Simulation summary

one adsorbed Sn atom on an Ag(100) substrate by r2SCAN+rVV10 → shortest interatomic distance to Ag at the equilibrium adsorption site (lowest in energy) 2.75 Å, vertical adatom height in the most favourable adsorption site, referenced to the clean surface's outermost atom 1.77 Å, Bader charge at the preferred adsorption site 0.30 e, abs(m$_{s}$) of the adatom from Hirshfeld partitioning, lowest-energy adsorption site 0.00 Bohr magnetons